First-principles data

one-shot HSE06 on r2SCAN+rVV10 orbitals and geometries predicts that a free-standing ZrO2 slab (parent phase: monoclinic P21/c, orientation: (-111), cation layers: 6) (H2O coverage of 2 per face, 2 La in place of Zr and 1 missing O per 44 Å² cell, central-layer dopants) (remark: not checked against measurements) has a solution energy (taking up hexagonal La2O3 and giving off monoclinic ZrO2) of 0.891 eV per La.